1. InP (P42/mnm), (001) surface, 14.6 Å film: HISS E_vac − E_CBM 3.99 eV [lab value: InP (F-43m): electron affinity 4.4 eV (300 K)]
2. trigonal TeAsCl (P3m1), sheet, 1-layer: rVV10 (remark: doubtful) E_vac − E_CBM 3.89 eV